{"formula": "In2O3 in the amorphous phase", "case": "In atom (bonded to 5 O; to 6 O without the defect; 3.08 Å from the defect) at an O vacancy holding two H (charge 0; as two H on metals; the missing O was bonded to 4 In; nearest metals In at 2.0 Å, In at 2.1 Å, In at 2.9 Å, In at 3.2 Å and In at 3.6 Å)", "xc": "r²SCAN", "remark": "not checked against measurements; a learned potential made the glass; the structure isn't a minimum in HSE06; with the core hole its sign may differ", "In 1s BE shift (initial state only) vs. mean In BE of the defect-free film [eV]": -0.08, "defect-induced initial-state shift in the In 1s binding energy of the same atom [eV]": -0.02}
{"formula": "amorphous 4:1:1 indium-gallium-zinc oxide", "case": "In atom (bonded to 5 O and 1 H; to 6 O without the defect; 1.90 Å from the defect) at an O vacancy holding two H (charge 0; as two H on metals; the missing O was bonded to 2 In, 1 Ga and 1 Zn; nearest metals Ga at 2.0 Å, In at 2.4 Å, Zn at 2.4 Å, In at 2.5 Å and In at 3.2 Å)", "xc": "r²SCAN", "remark": "not checked against measurements; a learned potential made the glass; with the core hole its sign may differ", "In 1s BE shift (initial state only) vs. mean In BE of the defect-free film [eV]": 0.12, "defect-induced initial-state shift in the In 1s binding energy of the same atom [eV]": -0.16}